Simulation summary

Task: estimate the GGA-PBEsol result for the (11-20) surface of Co4NiCu2 (space group R3m) (3.7 Å film).
Answer: magnetic moment 1.14 μB/atom

Task: estimate the r²SCAN result for the (110) surface of FeCo2Ni2 (space group I4mm) (3.5 Å film).
Answer: magnetic moment 1.72 μB/atom

Task: estimate the r²SCAN result for a (11-20) slab of RhCoNiAl3 (space group P3m1, #156) (6.1 Å slab).
Answer: magnetic moment 0.21 μB/atom

Task: estimate the LDA result for HfTiV2O8 (space group Pm, #6).
Answer: magnetic moment 0.17 μB/atom

Q: What does HSE give for the (001) surface of Ti2Co (space group I4/mmm) (9.5 Å film)?
A: The magnetic moment is 0.52 μB/atom.

Q: What does HSE give for a (101) slab of FeIn2Se4 (space group I-42m, #121) (5.1 Å slab)?
A: The magnetic moment is 0.57 μB/atom.

Task: estimate the LDA result for a (010) film of CdNiF4 (about 10 Å thick ({110} on the underlying tetragonal axes), with Br for the outermost F).
Answer: magnetic moment 0.31 μB/atom

Q: What does GGA-PBEsol give for a (101) film of CrAl4 (about 12 Å thick ({215} on the underlying tetragonal axes)) (remark: doubtful)?
A: The magnetic moment is 0.22 μB/atom.